First-principles data

YFeO3 (YFO) (R3c, no. 161)
functional: r2SCAN+U
minimum optical phonon frequency at q = 0: 161 cm^-1

K3TaSeS3 (R3m, no. 160)
functional: r2SCAN+rVV10
minimum optical phonon frequency at q = 0: 61 cm^-1
top of the phonon spectrum at Γ with the LO–TO correction applied: 440 cm^-1
mean polar phonon frequency: 79 cm^-1

Ta2V4O9 (P-3c1)
functional: r2SCAN+U
minimum optical phonon frequency at q = 0: 69 cm^-1

YTiRuO6 (P21/c, no. 14)
functional: DFT-r2SCAN
minimum optical phonon frequency at q = 0: 86 cm^-1

Sr3LaP3 (R3c, no. 161)
functional: r2SCAN+rVV10
minimum optical phonon frequency at q = 0: 64 cm^-1
top of the phonon spectrum at Γ with the LO–TO correction applied: 305 cm^-1
mean polar phonon frequency: 140 cm^-1

NiSiO3 (nickel metasilicate) (R-3, no. 148)
functional: r2SCAN+U
minimum optical phonon frequency at q = 0: 205 cm^-1

Li6Mg3CrGe2O12 (Pm)
functional: r2SCAN+U
minimum optical phonon frequency at q = 0: 103 cm^-1

FeAlV2O8 (P-1, no. 2)
functional: r2SCAN+U
minimum optical phonon frequency at q = 0: 89 cm^-1

Cu2NiTiO4 (C2/m, no. 12)
functional: r2SCAN+U
minimum optical phonon frequency at q = 0: 77 cm^-1

CuAlGeSiN4 (Pc)
functional: r2SCAN+rVV10
minimum optical phonon frequency at q = 0: 106 cm^-1
top of the phonon spectrum at Γ with the LO–TO correction applied: 969 cm^-1

NdGdO3 (Pna21, no. 33)
functional: DFT-r2SCAN
minimum optical phonon frequency at q = 0: 65 cm^-1

LiBiI4 (P2/m)
functional: r2SCAN+D4
minimum optical phonon frequency at q = 0: 41 cm^-1
top of the phonon spectrum at Γ with the LO–TO correction applied: 245 cm^-1
lowest principal static relative permittivity: 5.34

SiC2 (silicon dicarbide) (Pbam, no. 55)
functional: r2SCAN+rVV10
minimum optical phonon frequency at q = 0: 68 cm^-1
highest zone-centre vibrational wavenumber excluding the longitudinal-optical (LO) shift: 1353 cm^-1

NaCd12In (Fm-3c, no. 226)
functional: DFT-PBEsol
minimum optical phonon frequency at q = 0: 27 cm^-1
highest zone-centre vibrational wavenumber excluding the longitudinal-optical (LO) shift: 156 cm^-1
Na vibrational wavenumber (in phase with its own images): 38 cm^-1

SrSi2O5 (Pnma, no. 62)
functional: r2SCAN+rVV10
minimum optical phonon frequency at q = 0: 38 cm^-1
top of the phonon spectrum at Γ with the LO–TO correction applied: 1178 cm^-1

MnTi2O6 (Pnnm, no. 58)
functional: DFT-r2SCAN
minimum optical phonon frequency at q = 0: 87 cm^-1

NdAsSe (Pnma, no. 62)
functional: r2SCAN+rVV10
minimum optical phonon frequency at q = 0: 72 cm^-1
top of the phonon spectrum at Γ with the LO–TO correction applied: 253 cm^-1

FeTi6SbO16 (Pmmm, no. 47)
functional: r2SCAN+U
minimum optical phonon frequency at q = 0: 54 cm^-1

Fe2Ga (P6222, no. 180)
functional: DFT-r2SCAN
minimum optical phonon frequency at q = 0: 42 cm^-1
highest zone-centre vibrational wavenumber excluding the longitudinal-optical (LO) shift: 262 cm^-1

anorpiment (arsenious sulfide)
functional: r2SCAN+D4
minimum optical phonon frequency at q = 0: 12 cm^-1
top of the phonon spectrum at Γ with the LO–TO correction applied: 392 cm^-1
total (electronic + ionic) dielectric constant normal to the layers: 5.47

MnTiGeO5 (P-1, no. 2)
functional: r2SCAN+U
minimum optical phonon frequency at q = 0: 85 cm^-1

CaFe3Ti4O12 (R3, no. 146)
functional: r2SCAN+U
minimum optical phonon frequency at q = 0: 56 cm^-1

Li2CaSn2Te4 (R-3m, no. 166)
functional: r2SCAN+rVV10
minimum optical phonon frequency at q = 0: 35 cm^-1
top of the phonon spectrum at Γ with the LO–TO correction applied: 333 cm^-1
mean polar phonon frequency: 59 cm^-1

ZrMoO5 (P4/nmm)
functional: r2SCAN+rVV10
minimum optical phonon frequency at q = 0: -105 cm^-1
top of the phonon spectrum at Γ with the LO–TO correction applied: 1046 cm^-1